Calculated properties

Calculations on FrTlIBr (P2/m, #10) with PET-MAD-S 1.6 (machine-learned potential) (remark: doubtful: it relaxed to a cell whose proportions differ from the given one's by over 8%) yield a transverse acoustic velocity v_T in polycrystalline form of 0.882 km s⁻¹ and a Debye characteristic temperature from elastic data of 81.25 K.

Calculations on Zn2Cd2SeS2Te (Cm, #8) with PBEsol yield a m_e* of 0.10 mₑ.

With PBEsol, we obtain for SnCdS2 (P-3m1, #164) (remark: doubtful: the gap is so narrow that the bands may be crossed or inverted) a theoretical direct gap E_g,dir of 0.664 eV.

With HSE06+D3(BJ), we obtain for Hf2TiS6 (P-3m1, #164) an E_form of -1.76 eV per atom.

Calculations on Mg4S2SeTe (Cm, #8) with r2SCAN yield a m_e* of 0.31 mₑ.

Calculations on Ag2CdGeTe2Se2 (C2, #5) (under biaxial strain of -0.75% in the (100) plane) with evGW0@r2SCAN yield a theoretical energy band gap of 0.60 eV.

With r2SCAN, we obtain for ScAgSSe (R-3m, #166) a m_e* of 0.94 mₑ.

With LAK, we obtain for VAu (P4/nmm, #129) (constrained to the TiAu lattice) (remark: doubtful) an average v_F of 3.319 10⁵ m/s.

With r2SCAN, we obtain for B4 zinc oxide (under biaxial strain of -1.2% in the (10-10) plane) a theoretical energy band gap of 1.24 eV. In the lab, unstrained ZnO (wurtzite, P63mc) shows a band gap of 3.2 eV.

Calculations on SrInGeH (P3m1, #156) (constrained to the SrInSnH lattice) with evGW0@r2SCAN yield a theoretical direct gap E_g,dir of 0.480 eV.

With PBEsol, we obtain for Sb4Al4NAs7 (R3m) a theoretical energy band gap of 0.00 eV.

Calculations on TiCuAg (I4mm, #107) with PBEsol yield a magnetic moment of 0.11 μB/atom.

With r2SCAN, we obtain for MgZnTe2 (P-4m2) (4 + 4 superlattice) a mass density of 4.606 g/cc, a nearest-neighbor distance averaged over all atoms of 2.717 Å, a cell parameter a of 4.431 Å, a c of 25.34 Å, a mean Zn–neighbor distance (4 nearest neighbors) of 2.668 Å and a mean Mg–neighbor distance (4 nearest neighbors) of 2.780 Å.

With r2SCAN+rVV10, we obtain for MnSeF (P3m1, #156) (shear strain of +0.75% between the [11-20] and [1-100] directions) (remark: without LO-TO splitting) a highest-frequency Γ mode without LO–TO splitting of 313 1/cm.

Calculations on SrPb3S4 (R-3m, #166) (+1% uniaxial deformation along [1-100]) with r2SCAN yield a V/N of 27.1 Å³/atom.

Calculations on Rb3NaLiI5 (Imm2) with r2SCAN (remark: doubtful) yield a directionally averaged hole effective mass (harmonic mean) of 1.063 mₑ.

With EAM (force field), we obtain for WPdPt (Cmcm, #63) (+3.6% biaxial (100) strain at constant perpendicular cell length) a lowest zone-center optical phonon frequency (negative if imaginary) of 31.74 1/cm.

Calculations on Ba2CrSbO6 (Fm-3m, #225) (under biaxial strain of +0.75% in the (111) plane) with PET-OMat-S (machine-learned potential) yield a V/N of 13.9 Å³/atom.

Calculations on Al4InP3Se3 (Pmm2, #25) (constrained to the Al4GaP3Se3 lattice) with r2SCAN+D3(BJ)-ATM yield a static k value of 9.1.

With HSE06, we obtain for Ba3InO4F (I4/mcm, #140) an E_form of -2.58 eV per atom.

With PBEsol, we obtain for TiNbSi2As2 (P4mm, #99) an elastic stiffness constant C33 of 309.1 GPa, an elastic stiffness constant C44 of 101.0 GPa, a direction-averaged ω_p of 3.489 eV, an intraband plasma energy for polarisation parallel to the basal plane of 4.010 eV, a c-axis Drude plasma frequency of 2.086 eV and a mean ρ_0 × λ over crystal directions of 20.18 10⁻¹⁶ Ω m².

Calculations on MgTiF6 (R-3) with HSE06 (remark: doubtful) yield a theoretical energy band gap of 6.94 eV.

Calculations on B5As2Sb3 (Imm2, #44) with PBEsol (remark: doubtful) yield a static k value of 11.4.

Calculations on Mg4Zn2S4TeSe (Cm, #8) (shear strain of +4.5% between the [001] and [010] directions) with TASK yield a theoretical energy band gap of 4.45 eV.